Q: What does PBE0-D3(BJ) give for the gas-phase reaction Y(iPr)3 → Y(iPr)2 + iPr?
A: The r(Y-C), leaving ligand, reactant geometry is 2.332 Å, the total Wiberg-Mayer bond order to the leaving ligand is 0.70, the relaxed bond force constant k<sub>relaxed</sub> for the bond that dissociates is 143 N/m, the sum of Bader atomic charges over the leaving ligand in the reactant is -0.65 e and the non-ZPE-corrected dissociation energy to fragments in their unrelaxed geometries is 283 kJ/mol.